Calculated properties

r2SCAN+U predicts that NiCoGeO4 in Imma has a first-neighbor distance r(Ge–O) of 1.78 Å, a first-neighbor distance r(Ni–O) of 2.07 Å and a first-neighbor distance r(Co–O) of 2.09 Å.
r2SCAN meta-GGA predicts that Zr₂Ni₃ in Fdd2 has a ρλ along the worst axis of 29.0 ×10⁻¹⁶ Ω m².
r2SCAN+U gives FeCrO3 in R-3 a principal EFG component V_zz at the O site of -3.71 ×10²¹ V/m², an O quadrupolar asymmetry parameter η_Q of 0.41, a size of the O NMR quadrupolar coupling C_Q of 2.30 MHz and a position of the highest-frequency peak in the oxygen NQR spectrum of 0.668 MHz.
r2SCAN meta-GGA predicts that Mn₂Pt₈Zn in C2/m has a partial DOS of Mn 3d states at E_F per eV and Mn atom of 0.22, a partial DOS of Pt 5d states at E_F per eV and Pt atom of 0.80 and a partial DOS of Zn 3d states at E_F per eV and Zn atom of 0.009.
r2SCAN meta-GGA gives Fe2Rh4Pt3 in P-1 a mean atoms-in-molecules (AIM) charge on Fe of 0.84 e, a mean atoms-in-molecules (AIM) charge on Rh of -0.07 e and a mean atoms-in-molecules (AIM) charge on Pt of -0.47 e.
r2SCAN+rVV10 gives UIBr₂ in Cmcm an in-plane electron effective mass of 0.42 m₀, an n-type DOS effective mass of 0.42 m₀, a conduction-band effective DOS at 300 K of 6.8e+18 cm^-3, a spacing of the two lowest conduction bands in the spin channel of the CBM of 0.34 eV, a separation between E_c↑ and E_c↓ of 0.61 eV and a m_h of 2.0 m₀.
r2SCAN+rVV10 predicts that C₂₈H₁₂F₂I₂N₄S₁₂ in P1̄ has a total m_s (with SOC) of 0.40 μB per formula unit.
r2SCAN meta-GGA predicts that Ba₂La₂MgTi₃O₁₂ in R3̄m has an electron effective mass m* of 1.30 m₀.
r2SCAN meta-GGA gives Y₄Ni₂GaGe₄ in C2/m a ρλ along the worst axis of 42.1 ×10⁻¹⁶ Ω m².
HSE06 hybrid DFT predicts that V₄O₉ in Cmmm has a calculated minimum direct band gap of 1.87 eV.
r2SCAN meta-GGA predicts that DyAgSe₂ in I4₁md has an electron eff. mass (ab plane) of 0.29 m₀ and an electron effective mass along the c axis of 0.16 m₀.
r2SCAN meta-GGA gives CuAlSeS in I2₁2₁2₁ a volume of 20 Å³ per atom.
r2SCAN+rVV10 gives C₂₄H₄₆Cl₂P₂Pd in P1̄ a stiffness matrix element C44 of 10.1 GPa, a stiffness matrix element C55 of 6.1 GPa, a stiffness matrix element C66 of 10.7 GPa, a stiffness matrix element C14 of -2.3 GPa, a stiffness matrix element C15 of -1.7 GPa and a stiffness matrix element C16 of 1.2 GPa.
r2SCAN meta-GGA gives Ni₂S in C2/c a ρλ along the worst axis of 28.1 ×10⁻¹⁶ Ω m².
r2SCAN+rVV10 predicts that TiTeS in P3m1 has a calculated band gap including spin-orbit coupling of 0.00 eV.
HSE06 hybrid DFT predicts that Na₂LiAsBr₆ in R3 has a calculated E_g of 4.0 eV.